Crystal, Space group, System, Theory, Remark, Work function φ [eV]
(110) Fe2GeSi surface, No. 123, 3.9 Å film, PBEsol+SOC, -, 4.76
(10-10) Mg5Cu surface, No. 189, 13.8 Å film, DFT (PBEsol), -, 3.45
(11-20) Y4SnC2Bi surface, No. 187, 5.4 Å film, DFT (PBEsol), -, 2.84
(10-10) CaAg2Ga surface, No. 166, 3.9 Å film, r2SCAN meta-GGA, -, 3.30
(110) FeIr2Rh surface, No. 25, 4.3 Å film, optB88-vdW, not the ground state, 5.10
Pt5In, Cmmm, "(010) surface, 11.9 Å film", r2SCAN meta-GGA, -, 5.53
(110) Sc5ZrIn4 surface, No. 123, 9.3 Å film, HSE12s, -, 3.72
TiAl5, Cmmm, "(010) surface, 12.5 Å film", HSE06 hybrid DFT, -, 4.32
Ag4Cu, -, "(0001) slab, about 11 Å thick ({111} on the underlying cubic axes), with Au for the outermost Ag", r2SCAN meta-GGA, doubtful, 4.90
(11-20) Nb2WTiC4 surface, No. 160, 7.7 Å film, HSE06 hybrid DFT, -, 3.91
(110) La2PdGa surface, No. 123, 10.3 Å film, HSE06 hybrid DFT, -, 2.71
TaW2SnS8, -, nanosheet, DFT-LDA, doubtful, 5.98
(100) Sc5CO5 surface, No. 12, 9.4 Å film, r2SCAN meta-GGA, -, 2.04
(11-20) CoCu3Al6 surface, No. 156, 8.1 Å film, HSE06 hybrid DFT, -, 4.61
(11-20) CaVGe3 surface, No. 194, 6.1 Å film, DFT (PBEsol), -, 4.58
(110) TiNb2Mn3 surface, No. 123, 6.4 Å film, DFT (PBEsol), -, 4.60
Pt6Ni5Al, C2/m, "(100) surface, 19.4 Å film", r2SCAN meta-GGA, doubtful, 5.01
(100) TaNi4Ga surface, No. 12, 8.5 Å film, HSE06 hybrid DFT, "doubtful: the k-mesh, or the interpolation on it, may be too coarse", 4.69
Ni3Al, P63/mmc, "(10-10) surface, 8.7 Å film", DFT (PBEsol), -, 4.63
ZrTa5Nb4, P4/mmm, "(101) surface, 9.7 Å film", vdW-DF3-opt1, -, 3.92
(001) Au3Ag2Zn2 surface, No. 12, 18.9 Å film, r2SCAN meta-GGA, -, 4.61
Ti3In, -, "(10-10) film, about 10 Å thick", DFT-LDA, "doubtful: the cells may differ in a second way, such as a distortion that only some of them made, so their differences needn't come from the stated change", 4.37
(100) AgAl surface, No. 123, 12.8 Å film, r2SCAN meta-GGA, -, 4.13
(001) CoS2Cl2 surface, No. 12, 7.0 Å film, r2SCAN meta-GGA, "doubtful: a missing or small moment may come from starting with too little spin, or none", 6.08